Simulation summary

| Compound | Space group | Functional | Result | measured |
|---|---|---|---|---|
| OsBP$_5$ | Pc | r²SCAN | density 5.83 g/cm³; energy above competing phases 83 meV/atom; cohesive energy 4.85 eV/atom | - |
| nickel vanadium fluoride NiVF$_8$ | P$\bar{1}$ | r²SCAN+U | density 3.30 g/cm³; energy above competing phases 11 meV/atom | - |
| potassium tetrafluoroaurate | Cc | r²SCAN | density 4.20 g/cm³; cohesive energy 3.21 eV/atom | KAuF4 (KBrF4 type, I4/mcm): density = 5.07 g/cm³ (powder, X-ray density) |
| H$_2$SiO | P2$_1$/m | r²SCAN+D4 | density 1.51 g/cm³; energy above competing phases 80 meV/atom | - |
| NbNiGa intermetallic | F$\bar{4}$3m | r²SCAN | density 7.90 g/cm³; energy above competing phases -11 meV/atom; cohesive energy 5.08 eV/atom | - |
| NpTc$_2$ intermetallic | I4$_1$/amd | r²SCAN | density 13.22 g/cm³; energy above competing phases -17 meV/atom; cohesive energy 5.70 eV/atom; states at Fermi level 0.95 per eV per atom | - |
| rubidium thallium selenide Rb$_2$Tl$_2$Se$_5$ | C2/c | r²SCAN+rVV10 | density 5.19 g/cm³; energy above competing phases 70 meV/atom; cohesive energy 2.86 eV/atom | - |
| Zr$_2$Mn$_3$Sn intermetallic | R$\bar{3}$m | PBE | density 7.67 g/cm³; energy above competing phases 139 meV/atom; cohesive energy 4.70 eV/atom; states at Fermi level 0.90 per eV per atom | - |